* Al3Sc (111) in contact with SnO2 (101): r2SCAN+rVV10 with HSE06 band edges n-type Schottky barrier height -0.21 eV